Simulation summary

HSE06 hybrid DFT run on rhombohedral YOF (R-3m), rhenium at the yttrium position finished: d_min(Re–O), q = -2 = 1.99 Å, off-centre displacement of the Re atom at charge -2 = 1.13 Å, d_min(Re–O), q = -3 = 2.06 Å, off-centre displacement of the Re atom at charge -3 = 1.22 Å, d_min(Re–O), q = -4 = 2.13 Å, off-centre displacement of the Re atom at charge -4 = 1.34 Å